{"compound": "Ag3Ga2", "space_group": "R-3", "system": "(10-11) surface, 12.0 Å film", "method": "DFT-r2SCAN", "average nearest-neighbor distance ⟨dNN⟩ [Å]": 2.665, "height difference between the highest and lowest nuclei in the film [Å]": 10.47, "closest atom–atom distance [Å]": 2.593}
{"compound": "MoIrCo2", "space_group": "P4/mmm", "system": "neutral vacant Co site, 32-atom supercell, referenced to the pure elements", "method": "DFT-PBEsol", "defect formation energy [eV]": 2.22}
{"compound": "Ca3Mg2Ag", "space_group": "C2/m", "system": "neutral Ag-on-Mg antisite (next to 4 Ag, 8 Ca and 2 Mg), 36-atom simulation cell", "method": "DFT-HSE06", "electronic density of states near the Fermi level (within about 0.4 eV) [states/eV per atom]": 0.648}
{"compound": "Y3AlInN5", "space_group": "Imm2", "method": "DFT-PBEsol", "E_form [eV atom⁻¹]": -1.17}